DFT results

Formula & Space group & System & Functional & Remark & Result \\
\hline
K2TaNbO6 & Cm & neutral K vacancy (site 1 of 2), 30-atom cell & SOGGA & doubtful & net spin moment of the cell 0.387 μB; largest spin moment on one atom 0.029 μB \\
FeSO4 & Pnma & neutral H interstitial, 48-atom cell & PBEsol & - & net spin moment of the cell 31 μB; largest spin moment on one atom 3.387 μB \\
rhombohedral Ba2 Cu1 F1 O2 & R-3m, rhombohedral & neutral V$_{\mathrm{Ba}}$ center, 42-atom cell & r2SCAN & - & net spin moment of the cell 2 μB; largest spin moment on one atom 0.262 μB \\
Ba2LaTaO6 & R-3 & Co substituting for Ta, 1 in 4 & r2SCAN & - & net spin moment of the cell 2 μB; largest spin moment on one atom 1.585 μB \\
tetragonal barium indium oxide & P4/mmm, tetragonal & Hg$_{\mathrm{In}}$ center, 1 in 8 & r2SCAN & - & net spin moment of the cell 1 μB; largest spin moment on one atom 0.204 μB \\
tetragonal strontium titanium oxide & - & Si$_{\mathrm{O}}$ center (4-fold site), 1 in 24 & r2SCAN+D3(BJ) & - & net spin moment of the cell 2 μB; largest spin moment on one atom 0.638 μB \\
tetragonal ordered Zr$_{0.5}$Ti$_{0.5}$O$_{2}$ & I4$_{1}$md, tetragonal & neutral V$_{\mathrm{O}}$ center (next to 2 Ti and 1 Zr), 36-atom cell & vdW-DF-C09 & - & net spin moment of the cell 2 μB; largest spin moment on one atom 0.364 μB \\
rhombohedral ordered Ga$_{0.75}$Al$_{0.25}$P$_{0.75}$Sb$_{0.25}$ & R3m, rhombohedral & neutral V$_{\mathrm{P}}$ center (next to 4 Ga), 32-atom cell & PBEsol & doubtful: the moment doesn't fit the electron count, so bands are partly filled on this k-mesh & net spin moment of the cell 0.553 μB; largest spin moment on one atom 0.070 μB \\
D019 Ni$_{3}$In & - & Si$_{\mathrm{In}}$ center, 1 in 6 & HSE06 & doubtful & net spin moment of the cell 9.581 μB \\
tetragonal magnesium dicarbide & P4$_{2}$/mnm, tetragonal & Ta$_{\mathrm{Mg}}$ center, 1 in 16 & PBEsol & - & net spin moment of the cell 1 μB \\
Ca2SnO4 & Pbam & C substituting for O (5-fold site), 1 in 32 & r2SCAN & - & net spin moment of the cell 2 μB \\
tetragonal Hf1 O6 Pb2 Ru1 & I4/m, tetragonal & neutral V$_{\mathrm{Pb}}$ center, 30-atom cell & HSE06 & - & net spin moment of the cell 8 μB; largest spin moment on one atom 1.679 μB \\
GaAl5N6 & P3m1 & neutral N vacancy (site 2 of 6), 48-atom cell & HSEsol & doubtful & net spin moment of the cell 0.500 μB; largest spin moment on one atom 0.039 μB \\
rhombohedral Sb2 Se2 Te1 & R3m, rhombohedral & Re$_{\mathrm{Sb}}$ center (next to 6 Se), 25% Re & BEEF-vdW & doubtful & net spin moment of the cell 0.157 μB; largest spin moment on one atom 0.127 μB \\
Li17CoO18 & Cm & close pair & AK13 & - & net spin moment of the cell 2 μB; largest spin moment on one atom 1.831 μB \\
orthorhombic ordered W$_{0.5}$Mo$_{0.5}$S$_{0.5}$Se$_{1.5}$ & Pmm2, orthorhombic & P$_{\mathrm{S}}$ center, 1 in 8 & mBEEF & doubtful & net spin moment of the cell 0.258 μB; largest spin moment on one atom 0.039 μB \\